First-principles data

We ran r²SCAN on CaYCuZn (space group P4mm, no. 99) and found that its ε1 at 633 nm is -4.0 and its imaginary part of the relative permittivity at 633 nm is 6.5. When Y8C3OS4 (space group R-3m, no. 166) is calculated with r²SCAN, the E_form is -1.85 eV per atom. When InSbSe2 (space group R-3m, no. 166) is calculated with r2SCAN+rVV10, the In-site Vzz is -1.41 ×10²¹ V/m², the In quadrupolar asymmetry parameter ηQ is 0.00, the magnitude of CQ(In) is 26.4 MHz, the highest NQR transition frequency for In is 4.39 MHz, the Sb-site Vzz is -1.74 ×10²¹ V/m² and the Sb quadrupolar asymmetry parameter ηQ is 0.00. When Hf6NbIn5 (space group Cmmm, no. 65) is calculated with r²SCAN, the bare conduction-electron plasma energy Ep is 2.65 eV, the lowest plasmon frequency is 14.26 eV, the solar absorptance of an opaque sample is 44 %, the luminous transmittance of a 10 nm thick film is 22 %, the width of the photon-energy range with hyperbolic dispersion is 0.00 eV and the interband ε2 averaged over 800–2500 nm is 41. When Sc3AgO (space group Pm-3m, no. 221) is calculated with r²SCAN, the V/N is 16.9 A^3/atom. We ran r²SCAN on GeIrSe (space group P21/c, no. 14) and found that its number of electrons in occupied 4p states per Se atom is 4.3 and its selenium 4p band centre (filled states only, valence band top at zero) is -3.90 eV. When V9Cu (space group Cmmm, no. 65) is calculated with r²SCAN, the interband ε2 averaged over 800–2500 nm is 35. We ran r²SCAN on Ti3FeCo4 (space group P4/mmm, no. 123) and found that its μ_Fe is 3.16 Bohr magnetons.